At the r²SCAN level, TaTi2O6 (P312) shows a total magnetic moment per atom of 0.11 μ_B/atom. At the r²SCAN level, Cs2HgSe2 (C2/m, monoclinic) shows a length of lattice vector a of 16.18 angstrom, a b of 5.705 angstrom, a unit-cell parameter c of 4.800 angstrom, a mass density of 4.689 g/cc, an average nearest-neighbor distance of 2.952 angstrom and a conventional-cell β of 93.86 degrees.